We ran Boltzmann equation in r2SCAN+U on GdO₃Ti in Pnma (remark: without scattering by spins) and found that its lattice thermal conductivity anisotropy κ_max/κ_min at 300 K (r2SCAN+U, BTE) is 1.08, its r2SCAN+U BTE phonon thermal conductivity κph in the direction of poorest heat conduction at 300 K is 6.32 W m⁻¹ K⁻¹ and its directionally averaged κL at 300 K (BTE, r2SCAN+U) is 6.52 W m⁻¹ K⁻¹.

When O₃TiV in R3c is calculated with Boltzmann equation in r2SCAN+U (remark: without scattering by spins), the lattice thermal conductivity anisotropy κ_max/κ_min at 300 K (r2SCAN+U, BTE) is 1.20, the r2SCAN+U BTE phonon thermal conductivity κph in the direction of poorest heat conduction at 300 K is 14.05 W m⁻¹ K⁻¹ and the average κ_lat (r2SCAN+U, 300 K) is 15.0 W m⁻¹ K⁻¹.

When HfO₃V in Cmcm is calculated with Boltzmann equation in r2SCAN+U (remark: without scattering by spins), the lattice thermal conductivity anisotropy κ_max/κ_min at 300 K (r2SCAN+U, BTE) is 2.29, the r2SCAN+U BTE phonon thermal conductivity κph in the direction of poorest heat conduction at 300 K is 11.65 W m⁻¹ K⁻¹ and the average κ_lat (r2SCAN+U, 300 K) is 19.9 W m⁻¹ K⁻¹.

We ran Boltzmann equation in r2SCAN+U on Ca2CoTeO6 in P21/c (remark: without scattering by spins) and found that its lattice thermal conductivity anisotropy κ_max/κ_min at 300 K (r2SCAN+U, BTE) is 1.17, its r2SCAN+U BTE phonon thermal conductivity κph in the direction of poorest heat conduction at 300 K is 4.81 W m⁻¹ K⁻¹ and its average κ_lat (r2SCAN+U, 300 K) is 5.10 W m⁻¹ K⁻¹.

We ran Boltzmann equation in r2SCAN+U on Mg₃₀NiO₃₂Sr in P4/mmm (remark: without scattering by spins) and found that its lattice thermal conductivity anisotropy κ_max/κ_min at 300 K (r2SCAN+U, BTE) is 1.01, its r2SCAN+U BTE phonon thermal conductivity κph in the direction of poorest heat conduction at 300 K is 16.07 W m⁻¹ K⁻¹, its directionally averaged κL at 300 K (BTE, r2SCAN+U) is 16.12 W m⁻¹ K⁻¹ and its r2SCAN+U direction-averaged lattice thermal conductivity κL for 20 nm grains at 300 K is 5.1 W m⁻¹ K⁻¹.

When MnSnGeO6 in Pna21 is calculated with Boltzmann equation in r2SCAN+U (remark: without scattering by spins), the lattice thermal conductivity anisotropy κ_max/κ_min at 300 K (r2SCAN+U, BTE) is 1.11, the r2SCAN+U BTE phonon thermal conductivity κph in the direction of poorest heat conduction at 300 K is 15.21 W m⁻¹ K⁻¹ and the average κ_lat (r2SCAN+U, 300 K) is 15.9 W m⁻¹ K⁻¹.

When Ca₂O₈V₃ in C2/m is calculated with Boltzmann equation in r2SCAN+U (remark: without scattering by spins), the lattice thermal conductivity anisotropy κ_max/κ_min at 300 K (r2SCAN+U, BTE) is 1.16, the r2SCAN+U BTE phonon thermal conductivity κph in the direction of poorest heat conduction at 300 K is 5.49 W m⁻¹ K⁻¹ and the average κ_lat (r2SCAN+U, 300 K) is 5.79 W m⁻¹ K⁻¹.

When Mg₁₁NiO₁₂ in P4/mmm is calculated with Boltzmann equation in r2SCAN+U (remark: without scattering by spins), the lattice thermal conductivity anisotropy κ_max/κ_min at 300 K (r2SCAN+U, BTE) is 1.20, the r2SCAN+U BTE phonon thermal conductivity κph in the direction of poorest heat conduction at 300 K is 31.32 W m⁻¹ K⁻¹, the directionally averaged κL at 300 K (BTE, r2SCAN+U) is 35.49 W m⁻¹ K⁻¹ and the r2SCAN+U direction-averaged lattice thermal conductivity κL for 20 nm grains at 300 K is 10.2 W m⁻¹ K⁻¹.

We ran Boltzmann equation in r2SCAN+U on TaVO4 in I41md (remark: without scattering by spins) and found that its lattice thermal conductivity anisotropy κ_max/κ_min at 300 K (r2SCAN+U, BTE) is 1.05, its r2SCAN+U BTE phonon thermal conductivity κph in the direction of poorest heat conduction at 300 K is 10.98 W m⁻¹ K⁻¹ and its average κ_lat (r2SCAN+U, 300 K) is 11.34 W m⁻¹ K⁻¹.

When BiO₁₂SmV₂W₂ in P2₁ is calculated with Boltzmann equation in r2SCAN+U (remark: without scattering by spins), the lattice thermal conductivity anisotropy κ_max/κ_min at 300 K (r2SCAN+U, BTE) is 1.31, the r2SCAN+U BTE phonon thermal conductivity κph in the direction of poorest heat conduction at 300 K is 2.17 W m⁻¹ K⁻¹ and the average κ_lat (r2SCAN+U, 300 K) is 2.55 W m⁻¹ K⁻¹.

We ran Boltzmann equation in r2SCAN+U on perovskite CuSeO3 in Pnma (remark: without scattering by spins) and found that its lattice thermal conductivity anisotropy κ_max/κ_min at 300 K (r2SCAN+U, BTE) is 1.49, its r2SCAN+U BTE phonon thermal conductivity κph in the direction of poorest heat conduction at 300 K is 4.11 W m⁻¹ K⁻¹ and its average κ_lat (r2SCAN+U, 300 K) is 4.94 W m⁻¹ K⁻¹.

When O₆V₂W in P4₂/mnm is calculated with Boltzmann equation in r2SCAN+U (remark: without scattering by spins), the lattice thermal conductivity anisotropy κ_max/κ_min at 300 K (r2SCAN+U, BTE) is 1.41, the r2SCAN+U BTE phonon thermal conductivity κph in the direction of poorest heat conduction at 300 K is 8.16 W m⁻¹ K⁻¹ and the average κ_lat (r2SCAN+U, 300 K) is 10.4 W m⁻¹ K⁻¹.

When AgLaMn₂O₉Sr₃ in P3 is calculated with Boltzmann equation in r2SCAN+U (remark: without scattering by spins), the lattice thermal conductivity anisotropy κ_max/κ_min at 300 K (r2SCAN+U, BTE) is 1.45, the r2SCAN+U BTE phonon thermal conductivity κph in the direction of poorest heat conduction at 300 K is 1.70 W m⁻¹ K⁻¹ and the average κ_lat (r2SCAN+U, 300 K) is 1.96 W m⁻¹ K⁻¹.

We ran Boltzmann equation in r2SCAN+U on ilmenite NiO₃Ti (remark: without scattering by spins) and found that its lattice thermal conductivity anisotropy κ_max/κ_min at 300 K (r2SCAN+U, BTE) is 1.05, its r2SCAN+U BTE phonon thermal conductivity κph in the direction of poorest heat conduction at 300 K is 12.01 W m⁻¹ K⁻¹ and its average κ_lat (r2SCAN+U, 300 K) is 12.2 W m⁻¹ K⁻¹.

We ran Boltzmann equation in r2SCAN+U on AlMoO3 in P21/m (remark: without scattering by spins) and found that its lattice thermal conductivity anisotropy κ_max/κ_min at 300 K (r2SCAN+U, BTE) is 2.67, its r2SCAN+U BTE phonon thermal conductivity κph in the direction of poorest heat conduction at 300 K is 16.61 W m⁻¹ K⁻¹ and its average κ_lat (r2SCAN+U, 300 K) is 29.2 W m⁻¹ K⁻¹.

We ran Boltzmann equation in r2SCAN+U on Ni₄O₉Ta₂ in P-3c1 (remark: without scattering by spins) and found that its lattice thermal conductivity anisotropy κ_max/κ_min at 300 K (r2SCAN+U, BTE) is 1.01, its smallest eigenvalue of the κ_lat tensor (r2SCAN+U, T = 300 K) is 8.10 W m⁻¹ K⁻¹ and its directionally averaged κL at 300 K (BTE, r2SCAN+U) is 8.17 W m⁻¹ K⁻¹.

We ran Boltzmann equation in r2SCAN+U on MoO(PO4) in Cc (remark: without scattering by spins) and found that its lattice thermal conductivity anisotropy κ_max/κ_min at 300 K (r2SCAN+U, BTE) is 2.21, its r2SCAN+U BTE phonon thermal conductivity κph in the direction of poorest heat conduction at 300 K is 3.30 W m⁻¹ K⁻¹ and its average κ_lat (r2SCAN+U, 300 K) is 5.11 W m⁻¹ K⁻¹.

We ran Boltzmann equation in r2SCAN+U on CdNi₄O₁₆Pd₂Pt₂Zn₃ in C2 (remark: without scattering by spins) and found that its lattice thermal conductivity anisotropy κ_max/κ_min at 300 K (r2SCAN+U, BTE) is 1.09, its r2SCAN+U BTE phonon thermal conductivity κph in the direction of poorest heat conduction at 300 K is 16.08 W m⁻¹ K⁻¹, its directionally averaged κL at 300 K (BTE, r2SCAN+U) is 16.96 W m⁻¹ K⁻¹ and its r2SCAN+U direction-averaged lattice thermal conductivity κL for 50 nm grains at 300 K is 4.4 W m⁻¹ K⁻¹.

We ran Boltzmann equation in r2SCAN+U on BMoO₃ in P6₃/m (remark: without scattering by spins) and found that its lattice thermal conductivity anisotropy κ_max/κ_min at 300 K (r2SCAN+U, BTE) is 1.64, its smallest eigenvalue of the κ_lat tensor (r2SCAN+U, T = 300 K) is 22.9 W m⁻¹ K⁻¹ and its directionally averaged κL at 300 K (BTE, r2SCAN+U) is 27.75 W m⁻¹ K⁻¹.

When F₄MgMn in P2/c is calculated with Boltzmann equation in r2SCAN+U (remark: without scattering by spins), the lattice thermal conductivity anisotropy κ_max/κ_min at 300 K (r2SCAN+U, BTE) is 1.19, the r2SCAN+U BTE phonon thermal conductivity κph in the direction of poorest heat conduction at 300 K is 5.73 W m⁻¹ K⁻¹ and the average κ_lat (r2SCAN+U, 300 K) is 6.10 W m⁻¹ K⁻¹.

When Cu₁₁O₂₄Y₆ in P-1 is calculated with Boltzmann equation in r2SCAN+U (remark: without scattering by spins), the lattice thermal conductivity anisotropy κ_max/κ_min at 300 K (r2SCAN+U, BTE) is 1.38, the r2SCAN+U BTE phonon thermal conductivity κph in the direction of poorest heat conduction at 300 K is 9.78 W m⁻¹ K⁻¹ and the average κ_lat (r2SCAN+U, 300 K) is 11.65 W m⁻¹ K⁻¹.

When Cr₃Fe₂Li₄O₁₆V₃ in Cm is calculated with Boltzmann equation in r2SCAN+U (remark: without scattering by spins), the lattice thermal conductivity anisotropy κ_max/κ_min at 300 K (r2SCAN+U, BTE) is 1.52, the r2SCAN+U BTE phonon thermal conductivity κph in the direction of poorest heat conduction at 300 K is 2.60 W m⁻¹ K⁻¹ and the average κ_lat (r2SCAN+U, 300 K) is 3.48 W m⁻¹ K⁻¹.

We ran Boltzmann equation in r2SCAN+U on ordered spinel Ge₃Li₂NiO₈ (remark: without scattering by spins) and found that its lattice thermal conductivity anisotropy κ_max/κ_min at 300 K (r2SCAN+U, BTE) is 1.00, its r2SCAN+U BTE phonon thermal conductivity κph in the direction of poorest heat conduction at 300 K is 14.94 W m⁻¹ K⁻¹ and its average κ_lat (r2SCAN+U, 300 K) is 14.94 W m⁻¹ K⁻¹.

We ran Boltzmann equation in r2SCAN+U on FeMgO₁₀Ti₄ in Amm2 (remark: without scattering by spins) and found that its lattice thermal conductivity anisotropy κ_max/κ_min at 300 K (r2SCAN+U, BTE) is 1.21, its r2SCAN+U BTE phonon thermal conductivity κph in the direction of poorest heat conduction at 300 K is 6.80 W m⁻¹ K⁻¹ and its directionally averaged κL at 300 K (BTE, r2SCAN+U) is 7.60 W m⁻¹ K⁻¹.